1. rearranged amorphous Si3N4 with F and NH, recoil ejection of SiF from the surface, surface-normal impulse toward the vacuum on all of SiF, linked to the slab by 3 Si–N bonds, its Si located 1.49 Å below the uppermost atom, 1.16 nm² cell at 0 K: DFT (r2SCAN) (remark: a learned potential made the glass) mean length of its Si-N bonds to the surface (before the kick) 1.75 Å, Si-F bond length within the group (before the kick) 1.59 Å, Q_Bader(group) before recoil 2.27 e, net atomic charge from Bader analysis of the Si atom about to be kicked 3.11 e, mean Bader charge on the bonded N neighbors before the kick -2.29 e